Calculated properties

formula & symmetry & theory & result \\
\hline
thallium iron oxide (TlFeO3) & R-3c & revTPSS & net magnetization 0.63 Bohr magnetons per atom \\
nickel manganese sulfide (Ni6MnS8) & Fm-3m & PBE & mean density of states in a window of roughly ±0.4 eV centred on E_F 0.691 states/eV per atom; spin polarization near E_F -5.17 %; maximum local spin moment 2.567 Bohr magnetons \\